Simulation summary

When Li2CdSiSe4 (space group I-42m) is calculated with HSE06 hybrid DFT, the C44 is 19.19 GPa, the Poisson's ratio (Voigt–Reuss–Hill average) is 0.304, the aggregate compressional wave velocity VP is 3.860 km s⁻¹, the transverse acoustic velocity vT in polycrystalline form is 2.049 km s⁻¹ and the elastic Debye temperature θD is 236.6 K.

When ZrNbSb (space group I4/mmm) is calculated with PET-OMAD-S (machine-learned potential), the C44 is 36.48 GPa and the Poisson's ratio (Voigt–Reuss–Hill average) is 0.380.

When Ti2Ag5 (space group I4/mmm) is calculated with SevenNet-0 (machine-learned potential), the C44 is 27.33 GPa, the Poisson's ratio (Voigt–Reuss–Hill average) is 0.408, the aggregate compressional wave velocity VP is 3.772 km s⁻¹, the transverse acoustic velocity vT in polycrystalline form is 1.486 km s⁻¹ and the elastic Debye temperature θD is 191.9 K.

When Ba2CuSi2O7 (space group P-421m) is calculated with HSE06 hybrid DFT, the C44 is 37.62 GPa, the maximum site-projected spin moment is 0.783 μB, the Poisson's ratio (Voigt–Reuss–Hill average) is 0.294, the aggregate compressional wave velocity VP is 5.721 km s⁻¹, the transverse acoustic velocity vT in polycrystalline form is 3.091 km s⁻¹ and the elastic Debye temperature θD is 413.7 K.

When Y4Au5In (space group P4/mmm) is calculated with PET-MAD-S 1.6 (machine-learned potential), the C44 is 24.38 GPa, the Poisson's ratio (Voigt–Reuss–Hill average) is 0.340, the aggregate compressional wave velocity VP is 3.213 km s⁻¹, the transverse acoustic velocity vT in polycrystalline form is 1.582 km s⁻¹ and the elastic Debye temperature θD is 186.5 K.

We ran MACE-MPA-0 (machine-learned potential) on La2PdO2 (space group I4/mmm) and found that its C44 is 23.00 GPa and its Poisson's ratio (Voigt–Reuss–Hill average) is 0.301.

When TiAu8 (space group I4/mmm) is calculated with SevenNet-0 (machine-learned potential), the C44 is 11.17 GPa, the frequency of the highest optical mode at Γ in the computed cell is 126.6 cm-1, the Poisson's ratio (Voigt–Reuss–Hill average) is 0.463, the aggregate compressional wave velocity VP is 3.036 km s⁻¹, the transverse acoustic velocity vT in polycrystalline form is 0.795 km s⁻¹ and the elastic Debye temperature θD is 103.5 K.

When silver aluminum telluride (space group P-4m2) is calculated with HSE06 hybrid DFT, the C44 is 22.04 GPa, the Poisson's ratio (Voigt–Reuss–Hill average) is 0.333, the aggregate compressional wave velocity VP is 3.622 km s⁻¹, the transverse acoustic velocity vT in polycrystalline form is 1.814 km s⁻¹ and the elastic Debye temperature θD is 193.4 K.

We ran PET-OMat-S (machine-learned potential) on CaPtZn2 (space group R3m) and found that its C44 is 15.85 GPa, its Poisson's ratio (Voigt–Reuss–Hill average) is 0.342, its aggregate compressional wave velocity VP is 3.465 km s⁻¹, its transverse acoustic velocity vT in polycrystalline form is 1.698 km s⁻¹ and its elastic Debye temperature θD is 205.5 K.

We ran MACE-MPA-0 (machine-learned potential) on TaMn4Al3 (space group P4/mmm) and found that its C44 is 106.0 GPa, its Poisson's ratio (Voigt–Reuss–Hill average) is 0.274, its aggregate compressional wave velocity VP is 5.615 km s⁻¹, its transverse acoustic velocity vT in polycrystalline form is 3.135 km s⁻¹ and its elastic Debye temperature θD is 437.1 K.

When K5CuBi2 (space group R-3m) is calculated with DFT (PBEsol), the C44 is 0.90 GPa, the frequency of the highest optical mode at Γ in the computed cell is 220.2 cm-1 and the Poisson's ratio (Voigt–Reuss–Hill average) is 0.369.

We ran SevenNet-0 (machine-learned potential) on ilmenite-type zinc metagermanate and found that its C44 is 13.27 GPa, its Poisson's ratio (Voigt–Reuss–Hill average) is 0.397, its aggregate compressional wave velocity VP is 5.939 km s⁻¹, its transverse acoustic velocity vT in polycrystalline form is 2.454 km s⁻¹ and its elastic Debye temperature θD is 379.3 K.